DFT results

Mg4Pt2GaPb (space group P-6m2, No. 187), cell parameters taken from Mg4Pt2GaGe | LAK | reflectance at 589 nm: 47.87 % | refractive index at 589 nm: 3.471 | extinction coefficient at 589 nm: 2.577 | refractive index at 193 nm: 1.286 | extinction coefficient at 193 nm: 1.744
VSn2TaTe7Se (space group Pm, No. 6) | rev-vdW-DF2 | reflectance at 589 nm: 46.89 % | refractive index at 589 nm: 2.769 | extinction coefficient at 589 nm: 2.579 | refractive index at 193 nm: 1.115 | extinction coefficient at 193 nm: 1.973
HfPd4Sn3 (space group R-3m, No. 166) | r2SCAN-L | reflectance at 589 nm: 55.39 % | refractive index at 589 nm: 3.611 | extinction coefficient at 589 nm: 3.334 | refractive index at 193 nm: 1.201 | extinction coefficient at 193 nm: 2.233
Sc2TiC2 (space group C2/m, No. 12) | r2SCAN meta-GGA | reflectance at 589 nm: 40.61 % | refractive index at 589 nm: 2.981 | extinction coefficient at 589 nm: 2.056 | refractive index at 193 nm: 1.613 | extinction coefficient at 193 nm: 1.893
Hf2V3Os (space group R-3m, No. 166) | GGA-PBEsol | reflectance at 589 nm: 63.20 % | refractive index at 193 nm: 1.219
PtNO2F6 (space group Cmmm, No. 65), under 8 GPa | rev-vdW-DF2 | reflectance at 589 nm: 15.50 % | refractive index at 589 nm: 2.137 | extinction coefficient at 589 nm: 0.524 | refractive index at 193 nm: 2.175 | extinction coefficient at 193 nm: 0.914
Cd3SnS3Se (space group P4/mmm, No. 123), cell parameters taken from Cd3ZnS3Se | r2SCAN meta-GGA | reflectance at 589 nm: 38.93 % | refractive index at 589 nm: 3.138 | extinction coefficient at 589 nm: 1.852 | refractive index at 193 nm: 1.486 | extinction coefficient at 193 nm: 2.007
B2 TiRu, uniaxially strained by -1% along [111] | SCAN+rVV10 | reflectance at 589 nm: 59.01 % | refractive index at 589 nm: 5.863 | extinction coefficient at 589 nm: 3.179 | refractive index at 193 nm: 0.902 | extinction coefficient at 193 nm: 2.949
Rb2N2F (space group C2/m, No. 12), cell parameters taken from K2N2F | r2SCAN meta-GGA | reflectance at 589 nm: 0.220 % | refractive index at 589 nm: 0.919 | extinction coefficient at 589 nm: 0.039 | refractive index at 193 nm: 1.576 | extinction coefficient at 193 nm: 0.067
AlB2N2Sb (space group P3m1, No. 156), cell parameters taken from AlB2N2As | r2SCAN meta-GGA | reflectance at 589 nm: 15.99 % | refractive index at 589 nm: 1.657 | extinction coefficient at 589 nm: 0.911 | refractive index at 193 nm: 2.556 | extinction coefficient at 193 nm: 1.254
Cu5Al2 (space group I4/mmm), at 2.5 GPa | OFR2 | reflectance at 589 nm: 63.43 % | refractive index at 589 nm: 1.382 | extinction coefficient at 589 nm: 3.073 | refractive index at 193 nm: 1.278 | extinction coefficient at 193 nm: 1.956
Hf2ZrN2 (space group R3m, No. 160) | r2SCAN meta-GGA | reflectance at 589 nm: 49.11 % | refractive index at 589 nm: 2.749 | extinction coefficient at 589 nm: 2.748 | refractive index at 193 nm: 2.384 | extinction coefficient at 193 nm: 1.749
LiMnSbO (space group Pmma, No. 51) | r2SCAN meta-GGA | reflectance at 589 nm: 45.44 % | refractive index at 589 nm: 2.552 | extinction coefficient at 589 nm: 2.469 | refractive index at 193 nm: 1.539 | extinction coefficient at 193 nm: 1.397
Cu2ZnSnS4 (space group Ama2), +0.8% uniaxial strain along [100] | GGA-PBEsol | reflectance at 589 nm: 25.00 % | refractive index at 589 nm: 2.770 | extinction coefficient at 589 nm: 0.749 | refractive index at 193 nm: 2.137 | extinction coefficient at 193 nm: 2.113; vs expt.: unstrained Cu2ZnSnS4 (I-4): refractive index 2.812 (at 619.9 nm, 300 K, spectroscopic ellipsometry)
PbBeZn2Te4 (space group P3m1, No. 156) | HSE06 hybrid DFT | reflectance at 589 nm: 28.52 % | refractive index at 589 nm: 3.243 | extinction coefficient at 589 nm: 0.380 | refractive index at 193 nm: 1.683 | extinction coefficient at 193 nm: 2.329
NaGaPH (space group P6_3mc, No. 186) | HSE06+BSE | reflectance at 589 nm: 24.76 % | refractive index at 589 nm: 2.981
MgTaRh2 (space group P4/mmm, No. 123) | r2SCAN meta-GGA (remark: doubtful: it relaxed to a cell whose proportions differ from the given one's by over 8%) | reflectance at 589 nm: 44.15 % | refractive index at 589 nm: 3.194 | extinction coefficient at 589 nm: 2.299 | refractive index at 193 nm: 1.466 | extinction coefficient at 193 nm: 2.532
Nb4InGaC2 (space group P-6m2) | v2-sregTM | reflectance at 589 nm: 48.67 % | refractive index at 589 nm: 3.922 | extinction coefficient at 589 nm: 2.517 | refractive index at 193 nm: 2.106 | extinction coefficient at 193 nm: 2.672
TaCo2Al5 (space group I4/mmm, No. 139), under 6 GPa | GGA-PBEsol | reflectance at 589 nm: 56.78 % | refractive index at 589 nm: 3.739 | extinction coefficient at 589 nm: 3.486 | refractive index at 193 nm: 1.699 | extinction coefficient at 193 nm: 2.679
Pb3Sn3S2Te4 (space group P4mm, No. 99) | GGA-PBEsol | reflectance at 589 nm: 65.28 % | refractive index at 589 nm: 4.550 | extinction coefficient at 589 nm: 4.649 | refractive index at 193 nm: 1.293 | extinction coefficient at 193 nm: 1.815
Nb3W4Mo (space group P4/mmm, No. 123), -3% strain along the [110] axis, no transverse cell relaxation | r2SCAN meta-GGA | reflectance at 589 nm: 58.07 % | refractive index at 589 nm: 3.255 | extinction coefficient at 589 nm: 3.598 | refractive index at 193 nm: 1.250 | extinction coefficient at 193 nm: 3.536
MgZn5SiO8 (space group Immm, No. 71) | HSE06+BSE | reflectance at 589 nm: 10.93 % | refractive index at 589 nm: 1.988
Hg3BiI3 (space group Pm, No. 6), uniaxially strained by -3% along [010] | r2SCAN meta-GGA | reflectance at 589 nm: 27.91 % | refractive index at 589 nm: 3.045 | extinction coefficient at 589 nm: 0.731 | refractive index at 193 nm: 1.689 | extinction coefficient at 193 nm: 1.510
MgW2O6 (space group P-31m, No. 162) | r2SCAN meta-GGA | reflectance at 589 nm: 8.925 % | refractive index at 589 nm: 1.618 | extinction coefficient at 589 nm: 0.503 | refractive index at 193 nm: 1.641 | extinction coefficient at 193 nm: 0.608
NiSeTe (space group P213) | r2SCAN meta-GGA | reflectance at 589 nm: 58.75 % | refractive index at 589 nm: 2.718 | extinction coefficient at 589 nm: 3.541 | refractive index at 193 nm: 1.668 | extinction coefficient at 193 nm: 1.536
Zr2GeBiTe2 (space group P-4m2, No. 115) | DFT-LDA | reflectance at 589 nm: 49.55 % | refractive index at 589 nm: 3.991 | extinction coefficient at 589 nm: 2.595 | refractive index at 193 nm: 1.183 | extinction coefficient at 193 nm: 2.339
Ta5Mn4Co (space group P4/mmm, No. 123), under 16 GPa | GGA-PBEsol | reflectance at 589 nm: 60.38 % | refractive index at 589 nm: 5.027 | extinction coefficient at 589 nm: 3.798 | refractive index at 193 nm: 1.432 | extinction coefficient at 193 nm: 3.233
Mg4CuGa (space group I422, No. 97), under 2 GPa | GGA-PBEsol | reflectance at 589 nm: 82.07 % | refractive index at 589 nm: 1.453 | extinction coefficient at 589 nm: 5.138 | refractive index at 193 nm: 0.307 | extinction coefficient at 193 nm: 1.636
ordered In0.5Al0.5P0.5As0.5 (space group I4_1md, No. 109) | GGA-PBEsol | reflectance at 589 nm: 51.65 % | refractive index at 589 nm: 4.828 | extinction coefficient at 589 nm: 2.446 | refractive index at 193 nm: 1.003 | extinction coefficient at 193 nm: 2.635
Nb5Mo3 (space group P4/mmm, No. 123), under 20 GPa | OFR2 | reflectance at 589 nm: 61.72 % | refractive index at 589 nm: 3.583 | extinction coefficient at 589 nm: 4.054 | refractive index at 193 nm: 1.035 | extinction coefficient at 193 nm: 3.298
Mn2SeTe (space group Pmmn), on the lattice of Cd2SeTe | r2SCAN meta-GGA | reflectance at 589 nm: 33.78 % | refractive index at 589 nm: 3.763 | extinction coefficient at 589 nm: 0.212 | refractive index at 193 nm: 1.555 | extinction coefficient at 193 nm: 1.714
ThCuPO (space group P4/nmm), +2% biaxial strain in the (110) plane | GGA-PBEsol | reflectance at 589 nm: 44.26 % | refractive index at 589 nm: 4.399 | extinction coefficient at 589 nm: 1.556 | refractive index at 193 nm: 2.251 | extinction coefficient at 193 nm: 2.246